Calculated properties

PBEsol+D3(BJ) run on Mg2SSe2Te3Zn4 (Pm, no. 6) (remark: doubtful: it includes the strain energy of another functional's geometry) finished: enthalpy of mixing ΔH_mix from the Pm end members Zn6SSe2Te3 and Mg6SSe2Te3 = 19.83 meV per atom